Al<sub>9</sub>Ca<sub>2</sub>Sr (space group R-3m, no. 166)
functional: DFT (r2SCAN)
L* value: 85
a* value: 1
colour coordinate b*: 1
CIELAB chroma: 2

BaSrCa2Au (space group P4/mmm)
functional: DFT (r2SCAN)
cell volume per atom: 45 Å³ per atom

AuPt<sub>9</sub>Ti<sub>2</sub> (space group P4/mmm, no. 123)
functional: DFT (r2SCAN)
R(450 nm): 67 %
R(550 nm): 64 %
R(633 nm): 64 %
R(650 nm): 64 %

BaSrMgRh (space group R3m)
functional: r2SCAN+rVV10
L* value: 75
a* value: 0.00
colour coordinate b*: -3
CIELAB chroma: 3

Y3Ag5Zn6 (space group Immm)
functional: DFT (r2SCAN)
real part of the dielectric function at 633 nm: -12
Im(ε) at 633 nm: 13

CuAsSe (space group Pbcn, no. 60)
functional: DFT (r2SCAN)
copper 3d occupation number per atom: 9.7
copper 3d band centre (filled states only, valence band top at zero): -2.83 eV
arsenic 4s occupation number per atom: 1.7
arsenic 4s band centre (filled states only, valence band top at zero): -11.95 eV
arsenic 4p occupation number per atom: 3.2
selenium 4p occupation number per atom: 4.6

ordered Mg<sub>0.5</sub>Cd<sub>0.5</sub>Te (space group Pmn2<sub>1</sub>, no. 31)
functional: r2SCAN+rVV10
magnesium electric field gradient (V<sub>zz</sub>): 0.063 ×10²¹ V/m²
asymmetry parameter of the electric field gradient at Mg: 0.31
Mg NQCC (absolute value): 0.301 MHz
highest nuclear quadrupole resonance frequency of magnesium: 0.089 MHz
cadmium electric field gradient (V<sub>zz</sub>): 0.158 ×10²¹ V/m²
asymmetry parameter of the electric field gradient at Cd: 0.40

Cr<sub>3</sub>WV<sub>4</sub> (space group Pmmm, no. 47)
functional: DFT (r2SCAN)
real part of the dielectric function at 633 nm: 10
Im(ε) at 633 nm: 26

Ga<sub>3</sub>K<sub>3</sub>As<sub>4</sub> (space group Pnna, no. 52)
functional: r2SCAN+rVV10
average electron effective mass: 0.15 m_e

C21H25NO6 (space group P1)
functional: r2SCAN+rVV10
nitrogen 2p occupation number per atom: 3.8
nitrogen 2p band centre (filled states only, valence band top at zero): -4.77 eV

YPdBi (space group P63mc)
functional: DFT (r2SCAN)
L* value: 75
a* value: -3
colour coordinate b*: -2
CIELAB chroma: 3

Zn<sub>4</sub>AuIrLa<sub>2</sub> (space group Amm2, no. 38)
functional: DFT (r2SCAN)
shortest Ir–Zn distance: 2.66 Å
shortest Au–Zn distance: 2.72 Å
shortest La–Ir distance: 2.79 Å
shortest La–Au distance: 2.92 Å